Calculated properties

formula	symmetry	system	functional	distance from the Ir atom to its nearest neighbour, As (charge +2) [Å]	displacement of the Ir atom from the lattice site (charge +2) [Å]	distance from the Ir atom to its nearest neighbour, As (charge +1) [Å]	displacement of the Ir atom from the lattice site (charge +1) [Å]	distance from the Ir atom to its nearest neighbour, As (charge 0) [Å]	displacement of the Ir atom from the lattice site (charge 0) [Å]
cubic gallium aluminum arsenide (Ga7AlAs8)	F-43m, cubic	Ir-for-Al substitution (IrAl), alloy with an ordered atomic arrangement	DFT-HSE06	2.36	0.05	2.37	0.03	2.37	0.18